Calculated properties

monoclinic hafnium oxide (space group P2_1/c, #14), Fe_Hf, charge -2, spin 2, about C1 symmetry, nucleus: O with 2 Hf at 1.99 to 2.01 Å and 1 Fe at 2.15 Å, 2.15 Å from the atom with the most spin by HSE06 => isotropic ¹⁷O hyperfine coupling a -9.02 MHz, axial ¹⁷O hyperfine coupling b (A∥ = a + 2b) -2.00 MHz, quadrupole coupling eQVzz/h of ¹⁷O -0.50 MHz, field-gradient asymmetry η 0.43, net spin on the atom (in its Voronoi cell) 0.050 electrons, net s spin on the atom (in its PAW sphere) 0.004 electrons
H-terminated Si(111) (one H per surface Si atom), etch step (*Si)SiI3 + H2O(g) → *SiH + SiI3(OH)(g) (H2O breaking the last Si-Si back bond), simulation box with 1.15 nm² in-plane area by HSE06-D3(BJ)//r2SCAN+rVV10 with a ωB97M-V cluster correction (remark: r2SCAN+rVV10 missed its lab check on barriers; a lower path may exist) => activation barrier (from the adsorbed state) 2.04 eV, transition-state energy (relative to the separated reactants) 1.85 eV, reverse barrier (from the adsorbed products) 2.67 eV, overall barrier (largest rise from any state to a later one, desorption included) 2.04 eV
substrate-free ultrathin film of anatase-type TiO2 (parent space group I41/amd, (112) orientation, 6 cation layers), H2O adsorbed on both faces, 3 per 29 Å² on each by r2SCAN+rVV10 (remark: not checked against measurements; some molecules are loosely bound and turn easily; sensitive to the arrangement of H; the k-mesh can miss a band edge) => ionisation energy (mean of both faces) 7.08 eV, electron affinity (mean of both faces) 4.38 eV, calculated band gap (counting any surface states) 2.7 eV
dissociative electron capture by gaseous MoO2H2 to give Mo(O)H2⁻ and atomic oxygen by B2GP-PLYP-D3(BJ)//ωB97X-D3(BJ) (remark: not checked against measurements; a ground state's spin is unsure) => thermochemical threshold energy at 0 K 5.50 eV
cubic copper (Cu) (space group Fm-3m, #225), vanadium on a lattice site by RPBE => local magnetic moment of the V defect atom along the cell's 1.95 μB
cleavage of the Ge–Si bond by H3PO4 in water for the Ge(SiH3)(OH)2-SiH3 cluster model of SiGe, explicit solvation by 3 further H2O, 1 mol dm⁻³ etchant, direct mechanism involving no adduct, as an alternative to the lowest route found by r2SCAN-D4/SMD//B3LYP-D4 (remark: this method missed its lab check; ωB97M-V's barriers for Ge and SiGe are far above those from measured etch rates) => Gibbs energy barrier at 25 °C (largest rise from the reactants or any minimum reached first) 147.4 kJ/mol
an O vacancy near the interface of amorphous SiO2 on amorphous InGaZnO4 (model 2), 3.0 Å into the amorphous SiO2 from interface 2, at a site bonded to 2 Si by r2SCAN (remark: one site in one model; one charge is only metastable; a nearby site is lower; a lower state of another sort isn't counted; the same calculation in HSE06 missed its lab check) => transition level above valence band of amorphous InGaZnO4 (+2/0) 1.92 eV
cubic scandium trialuminide (Al3Sc) (space group Pm-3m, #221), one P atom captured by the Al monovacancy, P coordinated by 4 Sc and 8 Al, vacancy formation energy included, P from PH3 releasing H2, removed Al referenced to elemental Al by r2SCAN+rVV10 on rescaled r2SCAN geometries (remark: not checked against measurements) => solution energy (without zero-point energy) 0.21 eV, solution energy (with zero-point energy from r2SCAN) 0.00 eV